rev-vdW-DF2//r2SCAN+rVV10 run on clean Sc2O3(111), bixbyite (D5_3) structure, ligand transfer O* + CCl4 → O-CCl3* + Cl*, which hands Cl to a top Sc atom (originally bonded to 5 O), cell area 1.67 nm² (remark: not checked against measurements; the ligand ends on another atom) finished: reaction energy (from the separated reactants to the product) = -2.96 eV
RPBE//rev-vdW-DF2 run on elementary step C2H5* + * → C2H4* + H* on NiAl(100) with Al termination (remark: not checked against measurements) finished: reaction energy (each species adsorbed separately) = -0.24 eV
RPBE//rev-vdW-DF2 run on the reaction Al(N(CH3)2)2(dmap)* → Al(N(CH3)2)2* + dmap* on Al-terminated Ni2Al3(10-11), dmap: 1-dimethylamino-2-propoxide (remark: this method puts whole depositions too far uphill) finished: reaction energy (each species adsorbed separately) = -0.22 eV
HSE06-D3(BJ)//r2SCAN+rVV10 run on (100) facet of δ-ZnCl2, ligand transfer Cl* + Sn(acac)2 → acac* + SnCl(acac), which hands acac to a top Zn atom (originally bonded to 4 Cl), cell area 1.82 nm² (remark: not checked against measurements; the product has a lower form) finished: reaction energy (from the separated reactants to the separated products) = 0.33 eV
HSE06-D3(BJ)//r2SCAN+rVV10 with a ωB97M-V cluster correction run on dimerized Si0.5Ge0.5(100)-(2×1) with all dimer atoms singly capped by hydrogen, etch step (*Ge)(*Si)SiH2 → the surface without it + SiH2(g) (SiH2 leaving; once the site has reacted with 1 H2), at the Si that starts bonded to H at 1.49, H at 1.49, Si at 2.35 and Ge at 2.39 Å, whose 2.39 Å bond breaks, whose 2.35 Å bond breaks, 1.22 nm² cell (remark: r2SCAN+rVV10 missed its lab check on desorption; one random arrangement of the alloy) finished: reaction energy (to the separated products) = 4.80 eV
RPBE//rev-vdW-DF2 run on reaction AlH2(N(CH3)3)* → AlH2* + N(CH3)3* on Al-terminated D023-ZrAl3(110) (remark: this method puts whole depositions too far uphill) finished: reaction energy (each species adsorbed separately) = 0.08 eV
RPBE//rev-vdW-DF2 run on the reaction Mo(NH3)P* → Mo(NH3)* + P* on Mo/N-terminated β-Mo2N(001) (remark: this method puts whole depositions too far uphill) finished: reaction energy (each species adsorbed separately) = 0.17 eV
RPBE//rev-vdW-DF2 run on elementary step MoF4* → MoF3* + F* on the Si-terminated (110) surface of Mo3Si at a preadsorbed Si coverage of 17.7 nm⁻², A = 1.35 nm² (remark: this method puts whole depositions too far uphill; the surface itself rearranges; an adsorbed state may be short-lived; the search may have missed a lower arrangement of the layer) finished: reaction energy (each species adsorbed separately) = -1.50 eV